Computed values

| compound | system | method | remark | ω_harm [cm⁻¹] |
|---|---|---|---|---|
| (101) surface of α-cristobalite SiO₂ with 4.9 Q³ silanols/nm² | band of the Si-O stretch of O bonded to Si and Zr (one mode per cell) at the reacting site after the step O-SiMe3* + ZrCp(NMe2)3 → O-Zr(C5H5)(NMe2)2* + SiMe3(NMe2) (earlier: SiMe3(NMe2) binds at O-H and loses NMe2 as HNMe2), A_cell = 1.6 nm² | rev-vdW-DF2 | such values missed their lab check in r2SCAN+rVV10; the product may have lower forms | 1011 |